We ran DFT-PBEsol on a neutral Co-on-Fe antisite in Ta2Fe3Co (R-3m) (24-atom cell, from the pure elements) and found that its defect formation energy is -0.03 eV.

When a neutral As vacancy (3-fold site) in Ba2Pd3As3 (Immm) (32-atom cell, from the pure elements) is calculated with DFT-r2SCAN, the defect formation energy is 2.05 eV.